{"formula": "free-standing (001) slab of tetragonal (P42/nmc) ZrO2 with 6 cation layers", "case": "top and bottom surfaces each with 1 H2O added per 26 Å², Miller indices of the 3.6 × 3.6 × 5.2 Å cell", "xc": "HSE06 on r2SCAN+rVV10 geometries", "remark": "not checked against measurements", "energy of the crystal that it was cut from relative to the bulk monoclinic (P21/c) phase [meV per cation]": 95.3}
{"formula": "freestanding (001)-oriented Hf0.5Zr0.5O2 thin film 2 cation layers thick, cut from the ferroelectric orthorhombic Pca2_1 phase", "case": "polar axis c, Hf and Zr in alternate planes, 1×2 cell, with 1 × (O²⁻ added on the positive face and O²⁻ taken off on the negative face) per 53 Å² cell, faces named by its polarization as cut", "xc": "one-shot HSE06 on r2SCAN+rVV10 orbitals and geometries", "remark": "not checked against measurements", "energy of the crystal that it was cut from relative to the bulk monoclinic (P21/c) phase [meV per cation]": 66.7}
{"formula": "free-standing (001) slab of tetragonal (P42/nmc) HfO2 with 6 cation layers", "case": "Miller indices refer to a 3.6 × 3.6 × 5.2 Å cell, 2×1 supercell, clean surfaces", "xc": "r2SCAN on r2SCAN+rVV10 geometries", "remark": "not checked against measurements", "energy of the crystal that it was cut from relative to the bulk monoclinic (P21/c) phase [meV per cation]": 147.5}